Simulation summary

With DFT-LDA, we obtain for In2Ga3BAs6 [Pm, #6] (remark: doubtful: the cell and its end members may not have kept one structure) a ΔH_mix relative to In5BAs6 (Pm) and Ga5BAs6 (Pm) of 15.25 meV/atom.

Calculations on the (001) surface of Mn2Zn5 [C2/c] (10.2 Å film) with HSE06 hybrid DFT (remark: not the ground state) yield a density of electronic states g(E) within roughly 0.2 eV on either side of the Fermi level of 0.325 states/eV per atom, a spin polarisation of the electronic states near the Fermi level of -23.04 % and a largest atomic spin magnetic moment of 4.493 μ_B.

With MACE-MPA-0 (machine-learned potential), we obtain for Ta2Mo [P-3m1, #164] a heat of formation of -0.11 eV atom⁻¹.

With r2SCAN meta-GGA, we obtain for the La2NiSb (010) surface [Pnma, #62] (11.2 Å thick) a surface formation energy of 1.08 J/m2.

With PBEsol+SOC, we obtain for a neutral Mg vacancy (site 3 of 3) in Mg3ZnO4 [C2/m] (32-atom cell) a M_tot per cell of 1.926 μ_B, a largest atomic spin magnetic moment of 0.241 μ_B and a largest magnitude of the atomic orbital moment μ_L of 0.009 μ_B.

Calculations on Pd6Te5S [R32, #155] with DFT (PBEsol) yield a V/N of 20.2 A^3/atom.

With HSEsol, we obtain for LiLuTe2 [P-3m1, #164] a theoretical band-gap energy of 1.61 eV.

Calculations on RuCo5Cu2 [P-6m2, #187] with WC (remark: doubtful: it includes the strain energy of another functional's geometry) yield a heat of formation of 0.15 eV atom⁻¹.

With HSE12, we obtain for Nb4Mn4Ni4Al3Ga [P-43m] a theoretical band-gap energy of 0.00 eV.

With DFT (PBEsol), we obtain for a neutral V_Ga center in ordered Sc0.5In0.25Ga0.25N [R3m, #160] (32-site supercell) (remark: doubtful: the moment doesn't fit the electron count, so bands are partly filled on this k-mesh) a M_tot per cell of 1.503 μ_B and a largest atomic spin magnetic moment of 0.373 μ_B.

With r2SCAN meta-GGA, we obtain for the (001) surface of AlSiP3 [Pnma] (12.1 Å film) an ionization energy of 5.33 eV.

With HSE06 hybrid DFT, we obtain for PdFeCu3Ni2 [P1, #1] (remark: doubtful: it includes the strain energy of another functional's geometry) a heat of formation of -0.07 eV atom⁻¹.

Calculations on the ordered CdS0.75Te0.25 (010) surface [Cm, #8] (6.4 Å thick) with PET-MAD-S 1.6 (machine-learned potential) yield a surface formation energy of 0.35 J/m2.

Calculations on AuCu3-type TbTl3 with PBEsol+SOC (remark: not the ground state) yield a total magnetic moment per atom of 1.43 Bohr magnetons per atom.

Calculations on a Fe_Pt center in a sheet of PtS2 (25% Fe substitution) with PBEsol+U yield a M_tot per cell of 2 μ_B and a largest atomic spin magnetic moment of 2.615 μ_B.

Calculations on the ordered Hf0.8Zr0.2C (100) surface [I4/m, #87] (14.6 Å thick) with HSE06 hybrid DFT yield a theoretical band-gap energy of 0.00 eV.